Computed values

According to r2SCAN, Ti3AuIn2 (P4/mmm) has a net magnetic moment μ of 0.14 μB per atom.